Calculated properties

At the DFT (r2SCAN) level, BaScSn (P4/nmm) shows a N_5d(EF) of Ba in states/(eV·Ba atom) of 0.23, a N_3d(EF) of Sc in states/(eV·Sc atom) of 0.31, a N_5s(EF) of Sn in states/(eV·Sn atom) of 0.003 and a N_5p(EF) of Sn in states/(eV·Sn atom) of 0.044.

At the DFT (r2SCAN) level, YFe2Al10 (Cmcm) shows a 4d orbital population per Y atom (occupied states) of 2.3, an occupied Y 4d band center relative to the Fermi level of -2.60 eV, a 3d orbital population per Fe atom (occupied states) of 7.2, an occupied Fe 3d band center relative to the Fermi level of -1.58 eV, a 3p orbital population per Al atom (occupied states) of 2.2 and an occupied Al 3p band center relative to the Fermi level of -4.02 eV.

According to r2SCAN+rVV10, Na4Sc3CrTe8 (R-3m) has a valence-band separation Ev1 − Ev2 within the VBM spin channel of 0.00 eV.

According to DFT (r2SCAN), Cr3Ni12Cu (#123) has a 3d orbital population per Cr atom (occupied states) of 5.1, an occupied Cr 3d band center relative to the Fermi level of -2.49 eV, a 3d orbital population per Ni atom (occupied states) of 8.8, an occupied Ni 3d band center relative to the Fermi level of -2.13 eV, a 3d orbital population per Cu atom (occupied states) of 9.7 and an occupied Cu 3d band center relative to the Fermi level of -2.91 eV.